DFT results

I adatom on the Ir(111) surface with an initial CH2CHCH2 areal density of 2.9 nm⁻², slab area 1.03 × 10⁻¹⁴ cm² per cell by rev-vdW-DF2 => shortest bond from adsorbate I to surface Ir 2.77 Å